DFT results

Al2SnB2O6F2 (space group I41/amd), S_F, in the growth limit that most favours this defect by r2SCAN with HSE06 band edges => formation energy with Fermi level at valence band top (charge +2) 1.76 eV, formation energy with Fermi level at valence band top (charge +1) 2.06 eV, formation energy with Fermi level at valence band top (charge 0) 3.17 eV, formation energy with Fermi level at valence band top (charge -1) 5.51 eV
PbAs₂O₆ (space group P3̄1m), Pr on the Pb site, in the growth that favours it most by r2SCAN with HSE06 band edges => formation energy with Fermi level at valence band top (charge +1) -1.21 eV, formation energy with Fermi level at valence band top (charge -1) 5.46 eV